Compound; Space group; Method; net magnetic moment μ [μB per atom]
La3Pt4Zn4; #71; PBE; 0.00